{"compound": "ZnInGaO4", "space_group": "R3m", "system": "Fe on In's site, ordered model, charge +2, 3 unpaired electrons, no free-carrier scattering, 1e20 defects/cm³", "method": "r2SCAN + T-matrix and Boltzmann transport", "remark": "this method missed its lab check on dopants that give free carriers; the defect's scattering is probably a little low; leaves out scattering by the defect's spin or reorientation; the change in the bonds probably reaches beyond the atoms calculated; the real, disordered material conducts heat much less well", "300 K lattice thermal conductivity k⊥c [W m-1 K-1]": 21.5, "lattice contribution to the thermal conductivity in the c direction at 300 K [W m-1 K-1]": 17.0}
{"compound": "4H-SiC", "system": "point defect B_i, 4H structure, charge state +1, defect density 1e20 cm^-3, orientationally averaged, electron-phonon scattering not included", "method": "r2SCAN + T-matrix and Boltzmann transport", "remark": "this method missed its lab check on dopants that give free carriers; the defect's scattering is probably a little low", "lattice thermal conductivity κL at 300 K for a boundary mean free path of 20 nm [W m-1 K-1]": 25.1, "lattice thermal conductivity κL at 300 K for a boundary mean free path of 100 nm [W m-1 K-1]": 56.7, "lattice thermal conductivity κL at 300 K for a boundary mean free path of 1000 nm [W m-1 K-1]": 124}
{"compound": "rutile SnO2", "space_group": "P42/mnm", "system": "Mo on Sn's site, charge +2, no free-carrier scattering, 1e20 defects/cm³, averaged over directions", "method": "PBEsol (partly with r2SCAN force constants) + T-matrix and Boltzmann transport", "remark": "the same calculation in r2SCAN missed its lab check on dopants that give free carriers; the change in the bonds probably reaches beyond the atoms calculated", "lattice thermal conductivity at 300 K with defect scattering from the mass difference only [W m-1 K-1]": 37.7}
{"compound": "wurtzite AlN", "space_group": "P63mc", "system": "interstitial C, charge +2, no free-carrier scattering, averaged over directions", "method": "r2SCAN + T-matrix and Boltzmann transport", "remark": "this method missed its lab check on dopants that give free carriers; the defect's scattering is probably a little low", "phonon thermal conductivity at 300 K and a defect density of 1 × 10¹⁷ cm⁻³ [W m-1 K-1]": 343, "lattice thermal conductivity κL (300 K, 1e18 defects/cm³) [W m-1 K-1]": 328, "κL at 300 K with 1 × 10¹⁹ defects/cm³ [W m-1 K-1]": 251, "lattice thermal conductivity at 300 K for a defect concentration of 1 × 10²⁰ cm⁻³ [W m-1 K-1]": 113, "300 K lattice thermal conductivity at a defect density of 1E21 cm-3 [W m-1 K-1]": 34.8}
{"compound": "α-Al2O3", "system": "point defect P_O, charge state +5, off-site P (interstitial–vacancy-like), free-carrier scattering neglected, defect concentration 1×10²⁰ cm⁻³, directionally averaged", "method": "PBEsol (partly with r2SCAN force constants) + T-matrix and Boltzmann transport", "remark": "the same calculation in r2SCAN missed its lab check on dopants that give free carriers; the defect's scattering is probably a little low", "κL (300 K, defect IFC perturbation only) [W m-1 K-1]": 22.7}
{"compound": "rutile GeO2", "space_group": "P4_2/mnm, No. 136", "system": "point defect Y_Ge, N_defect = 1e20 cm^-3, charge state -1, free-carrier scattering omitted", "method": "r2SCAN + T-matrix and Boltzmann transport", "remark": "this method missed its lab check on dopants that give free carriers; the defect's scattering is probably a little low; rough, as an atom is too loosely held to be harmonic", "300 K lattice thermal conductivity k⊥c [W m-1 K-1]": 33.8, "lattice contribution to the thermal conductivity in the c direction at 300 K [W m-1 K-1]": 53.3}
{"compound": "diamond-cubic Ge", "space_group": "Fd-3m", "system": "H on Ge's site, charge -3, H relaxed off the site, like an interstitial beside a vacancy, no free-carrier scattering", "method": "PBEsol (partly with r2SCAN force constants) + T-matrix and Boltzmann transport", "remark": "the same calculation in r2SCAN missed its lab check on dopants that give free carriers; rough, as it's largely extrapolated to long waves; rough, as its electronic state depends on the k-points; the host's gap nearly or wholly closes in this functional; rough, as an atom is too loosely held to be harmonic; sensitive to a small gap between the defect's levels", "300 K lattice thermal conductivity at a defect density of 1E21 cm-3 [W m-1 K-1]": 3.92}
{"compound": "InAs", "system": "point defect Be_In, charge state -1, free-carrier scattering neglected", "method": "PBEsol (partly with r2SCAN force constants) + T-matrix and Boltzmann transport", "remark": "the same calculation in r2SCAN missed its lab check on dopants that give free carriers; the defect's scattering is probably a little low; the host's gap nearly or wholly closes in this functional", "phonon thermal conductivity at 300 K and a defect density of 1 × 10¹⁷ cm⁻³ [W m-1 K-1]": 20.8, "lattice thermal conductivity κL (300 K, 1e18 defects/cm³) [W m-1 K-1]": 20.7, "κL at 300 K with 1 × 10¹⁹ defects/cm³ [W m-1 K-1]": 19.6, "lattice thermal conductivity at 300 K for a defect concentration of 1 × 10²⁰ cm⁻³ [W m-1 K-1]": 14.5, "300 K lattice thermal conductivity at a defect density of 1E21 cm-3 [W m-1 K-1]": 6.68}
{"compound": "AlAs", "system": "arsenic vacancies, charge state +3, free-carrier scattering neglected", "method": "HSE06 (partly with r2SCAN force constants) + T-matrix and Boltzmann transport", "remark": "the same calculation in r2SCAN missed its lab check on dopants that give free carriers; the defect's scattering is probably a little low; a lower structure may have been missed; this charge state may not be the stable one", "phonon thermal conductivity at 300 K and a defect density of 1 × 10¹⁷ cm⁻³ [W m-1 K-1]": 99.3, "lattice thermal conductivity κL (300 K, 1e18 defects/cm³) [W m-1 K-1]": 92.7, "κL at 300 K with 1 × 10¹⁹ defects/cm³ [W m-1 K-1]": 60.7, "lattice thermal conductivity at 300 K for a defect concentration of 1 × 10²⁰ cm⁻³ [W m-1 K-1]": 21.8, "300 K lattice thermal conductivity at a defect density of 1E21 cm-3 [W m-1 K-1]": 6.73}
{"compound": "cubic BAs", "system": "point defect F_As, +1 charge state, 1 unpaired spin, F displaced from the lattice site on relaxation, without phonon-carrier scattering", "method": "PBEsol (partly with r2SCAN force constants) + T-matrix and Boltzmann transport", "remark": "the same calculation in r2SCAN missed its lab check on dopants that give free carriers; leaves out scattering by the defect's spin or reorientation; from a small supercell, whose images affect the defect strongly", "phonon thermal conductivity at 300 K and a defect density of 1 × 10¹⁷ cm⁻³ [W m-1 K-1]": 1210, "lattice thermal conductivity κL (300 K, 1e18 defects/cm³) [W m-1 K-1]": 929, "κL at 300 K with 1 × 10¹⁹ defects/cm³ [W m-1 K-1]": 332, "lattice thermal conductivity at 300 K for a defect concentration of 1 × 10²⁰ cm⁻³ [W m-1 K-1]": 86.7}
{"compound": "AlSb", "system": "point defect Mg_Al, N_defect = 1e20 cm^-3, charge state -1, free-carrier scattering omitted", "method": "PBEsol (partly with r2SCAN force constants) + T-matrix and Boltzmann transport", "remark": "the same calculation in r2SCAN missed its lab check on dopants that give free carriers; the defect's scattering is probably a little low", "κL (300 K, defect IFC perturbation only) [W m-1 K-1]": 26.2}
{"compound": "ZnO", "system": "point defect As_O, N_defect = 1e20 cm^-3, charge state -1, free-carrier scattering omitted", "method": "r2SCAN + T-matrix and Boltzmann transport", "remark": "this method missed its lab check on dopants that give free carriers; the defect's scattering is probably a little low", "300 K lattice thermal conductivity k⊥c [W m-1 K-1]": 26.6, "lattice contribution to the thermal conductivity in the c direction at 300 K [W m-1 K-1]": 30.9}
{"compound": "zinc-blende BN", "system": "point defect Si_N, N_defect = 1e20 cm^-3, charge state -1, free-carrier scattering omitted", "method": "HSE06 (partly with r2SCAN force constants) + T-matrix and Boltzmann transport", "remark": "the same calculation in r2SCAN missed its lab check on dopants that give free carriers", "lattice thermal conductivity at 300 K with defect scattering from the mass difference only [W m-1 K-1]": 648}
{"compound": "cubic AlP", "system": "point defect Cu_i, charge state +1, free-carrier scattering neglected", "method": "HSE06 (partly with r2SCAN force constants) + T-matrix and Boltzmann transport", "remark": "the same calculation in r2SCAN missed its lab check on dopants that give free carriers; the defect's scattering is probably a little low", "phonon thermal conductivity at 300 K and a defect density of 1 × 10¹⁷ cm⁻³ [W m-1 K-1]": 105, "lattice thermal conductivity κL (300 K, 1e18 defects/cm³) [W m-1 K-1]": 101, "κL at 300 K with 1 × 10¹⁹ defects/cm³ [W m-1 K-1]": 83.8, "lattice thermal conductivity at 300 K for a defect concentration of 1 × 10²⁰ cm⁻³ [W m-1 K-1]": 46.6, "300 K lattice thermal conductivity at a defect density of 1E21 cm-3 [W m-1 K-1]": 17.7}
{"compound": "α-BeO", "system": "point defect H_O, charge state -1, off-site H (interstitial–vacancy-like), free-carrier scattering neglected, directionally averaged", "method": "HSE06 (partly with r2SCAN force constants) + T-matrix and Boltzmann transport", "remark": "the same calculation in r2SCAN missed its lab check on dopants that give free carriers; the defect's scattering is probably a little low", "phonon thermal conductivity at 300 K and a defect density of 1 × 10¹⁷ cm⁻³ [W m-1 K-1]": 382, "lattice thermal conductivity κL (300 K, 1e18 defects/cm³) [W m-1 K-1]": 376, "κL at 300 K with 1 × 10¹⁹ defects/cm³ [W m-1 K-1]": 327, "lattice thermal conductivity at 300 K for a defect concentration of 1 × 10²⁰ cm⁻³ [W m-1 K-1]": 167, "300 K lattice thermal conductivity at a defect density of 1E21 cm-3 [W m-1 K-1]": 53.2}
{"compound": "GaP", "system": "point defect H_P, 1×10²⁰ cm⁻³ defects in the +2 charge state, H displaced from the lattice site on relaxation, without phonon–carrier scattering", "method": "HSE06 (partly with r2SCAN force constants) + T-matrix and Boltzmann transport", "remark": "the same calculation in r2SCAN missed its lab check on dopants that give free carriers; the defect's scattering is probably a little low; rough, as an atom is too loosely held to be harmonic", "lattice thermal conductivity κL at 300 K for a boundary mean free path of 20 nm [W m-1 K-1]": 5.52, "lattice thermal conductivity κL at 300 K for a boundary mean free path of 100 nm [W m-1 K-1]": 9.55, "lattice thermal conductivity κL at 300 K for a boundary mean free path of 1000 nm [W m-1 K-1]": 14.1}
{"compound": "monoclinic HfO2", "space_group": "P2_1/c, No. 14", "system": "point defect Mo_Hf, +2 charge state, 1 × 10²⁰ defects per cm³, excluding scattering by free carriers, isotropic average", "method": "r2SCAN + T-matrix and Boltzmann transport", "remark": "this method missed its lab check on dopants that give free carriers; the host's anharmonic force constants fit less well than usual", "lattice thermal conductivity at 300 K with defect scattering from the mass difference only [W m-1 K-1]": 12.6}
{"compound": "zinc-blende BP", "space_group": "F-43m, No. 216", "system": "point defect In_B, charge-neutral", "method": "PBEsol (partly with r2SCAN force constants) + T-matrix and Boltzmann transport", "remark": "the same calculation in r2SCAN missed its lab check; rough, as it's largely extrapolated to long waves; from a small supercell, whose images affect the defect strongly", "300 K lattice thermal conductivity at a defect density of 1E21 cm-3 [W m-1 K-1]": 38.6}
{"compound": "GaAs", "system": "point defect Ge_As, N_defect = 1e20 cm^-3, charge state -1, free-carrier scattering omitted", "method": "HSE06 (partly with r2SCAN force constants) + T-matrix and Boltzmann transport", "remark": "the same calculation in r2SCAN missed its lab check on dopants that give free carriers; the change in the bonds probably reaches beyond the atoms calculated", "lattice thermal conductivity at 300 K with defect scattering from the mass difference only [W m-1 K-1]": 46.2}
{"compound": "β-Ga2O3", "space_group": "C2/m, No. 12", "system": "point defect Co_Ga, octahedral Ga position, charge q = 0, isotropic average", "method": "r2SCAN + T-matrix and Boltzmann transport", "remark": "this method missed its lab check", "phonon thermal conductivity at 300 K and a defect density of 1 × 10¹⁷ cm⁻³ [W m-1 K-1]": 18.7, "lattice thermal conductivity κL (300 K, 1e18 defects/cm³) [W m-1 K-1]": 18.7, "κL at 300 K with 1 × 10¹⁹ defects/cm³ [W m-1 K-1]": 18.7, "lattice thermal conductivity at 300 K for a defect concentration of 1 × 10²⁰ cm⁻³ [W m-1 K-1]": 18.0, "300 K lattice thermal conductivity at a defect density of 1E21 cm-3 [W m-1 K-1]": 14.5}
{"compound": "beta-Si3N4", "space_group": "P63/m", "system": "Fe on Si's site, charge -1, 5 unpaired electrons, no free-carrier scattering, 1e20 defects/cm³", "method": "HSE06 (partly with r2SCAN force constants) + T-matrix and Boltzmann transport", "remark": "the same calculation in r2SCAN missed its lab check on dopants that give free carriers; the defect's scattering is probably a little low; leaves out scattering by the defect's spin or reorientation; this method makes the pure crystal's conductivity far too high", "300 K lattice thermal conductivity k⊥c [W m-1 K-1]": 75.0, "lattice contribution to the thermal conductivity in the c direction at 300 K [W m-1 K-1]": 134}
{"compound": "zinc-blende GeSi", "system": "point defect Se_Ge, ordered model, q = +1, S = 1/2, without phonon-carrier scattering, n_def = 1×10²⁰ cm⁻³", "method": "PBEsol (partly with r2SCAN force constants) + T-matrix and Boltzmann transport", "remark": "the same calculation in r2SCAN missed its lab check on dopants that give free carriers; leaves out scattering by the defect's spin or reorientation; from a small supercell, whose images affect the defect strongly; the real, disordered material conducts heat much less well", "lattice thermal conductivity at 300 K with defect scattering from the mass difference only [W m-1 K-1]": 108, "κL (300 K, defect IFC perturbation only) [W m-1 K-1]": 47.9}
{"compound": "MgO", "space_group": "Fm-3m", "system": "La on Mg's site, charge +1, no free-carrier scattering, 1e20 defects/cm³", "method": "r2SCAN + T-matrix and Boltzmann transport", "remark": "this method missed its lab check on dopants that give free carriers", "lattice thermal conductivity at 300 K with defect scattering from the mass difference only [W m-1 K-1]": 43.0}
{"compound": "diamond (C)", "system": "point defect Cu_C, charge state 0, 3 unpaired spins", "method": "HSE06 (partly with r2SCAN force constants) + T-matrix and Boltzmann transport", "remark": "the same calculation in r2SCAN missed its lab check; leaves out scattering by the defect's spin or reorientation; rough, as it's largely extrapolated to long waves; from a small supercell, whose images affect the defect strongly", "300 K lattice thermal conductivity at a defect density of 1E21 cm-3 [W m-1 K-1]": 188}